First-principles data

DFT (PBE) gives the B(Si) defect (site 2 of 4) in SiO2 (space group P1, no. 1) (1 out of 8) a total magnetic moment per cell of 1 Bohr magnetons and a largest local magnetic moment (spin contribution) of 0.143 Bohr magnetons.
PBE+D3(BJ) predicts that the F(i)^× defect in Mg2CdZnO4 (space group P4/mmm, no. 123) (32-atom host supercell) (remark: doubtful) has a total magnetic moment per cell of 0.333 Bohr magnetons and a largest local magnetic moment (spin contribution) of 0.121 Bohr magnetons.
DFT-LDA gives BeSnAs2 (space group R3m, no. 160) a volume of 21.6 Å³/atom.
DFT (PBEsol) gives the Ti(Ta) defect (site 3 of 4) in TaNbSb2 (space group P1, no. 1) (25% Ti doping) a length of lattice vector a of 6.611 Å, a lattice parameter b of 7.384 Å, a c-axis lattice parameter of 8.240 Å, a mean dopant–neighbour distance over the 6 closest atoms of 2.753 Å and a volume change per atom of -0.166 %.
HSE06@PBE predicts that the Bi(Sb)^× defect in a sheet of BiSbTe3 (20-atom host supercell) has an electron affinity (EA) of 4.21 eV.
PBE+D3 predicts that the (100) surface of Al2BP3 (space group I-4m2) (5.4 Å film) (remark: doubtful: it includes the strain energy of another functional's geometry) has a surface energy per unit area of 1.20 J m-2.
GFN1-xTB (tight binding) predicts that the Va(Si)^× defect (site 1 of 3) in GeSi5 (space group I-4m2, no. 119) (30-atom host supercell) has a calculated largest gap near E_F of 0.229 eV and a calculated energy of the lowest unoccupied state relative to the highest occupied state of 0.000 eV.
DFT (PBEsol) gives the (001) surface of CsI (space group Fm-3m, no. 225) (11.5 Å thick film) a mean distance to the closest neighbouring atom of 3.795 Å, a height difference between the highest and lowest nuclei in the film of 7.624 Å and a shortest interatomic distance of 3.778 Å.
PET-MAD-S 1.6 (machine-learned potential) gives the Sb(Se) defect in MoReS3Se (space group P3m1, no. 156) ((0001)-oriented, in-plane biaxial strain of -3%, 1 of 4 sites doped) (remark: doubtful: it includes the strain energy of another functional's geometry) a substitution energy E_sub of 0.86 eV.
DFT (PBEsol) predicts that LaScTaNbO8 (space group C2, no. 5) (remark: doubtful: it includes the strain energy of another functional's geometry) has an energy relative to the composition-weighted average of LaScNb2O8 and LaScTa2O8 in their C2 forms of 0.536 meV per atom.
DFT (PBEsol) gives LaPd2Ge2 (space group I4/mmm, no. 139) a volume of 19.0 Å³/atom.
HSEsol predicts that TiSiO4 (space group P2, no. 3) has a calculated E_g of 5.76 eV.